DFT results

Bi3ScO6 (bismuth scandium oxide) in R-3, rhombohedral / PBEsol / mean electron effective mass 1.24 electron masses
KPdH (potassium palladium hydride) in Cmcm, orthorhombic / vdW-DF2 / mean electron effective mass 0.47 electron masses
Cs2HfCl5I in I4mm, tetragonal / TPSS (remark: doubtful) / mean electron effective mass 1.93 electron masses
Zr2N2O in I4/mmm / r2SCAN+D3(BJ)-ATM+SOC (remark: doubtful) / mean electron effective mass 0.37 electron masses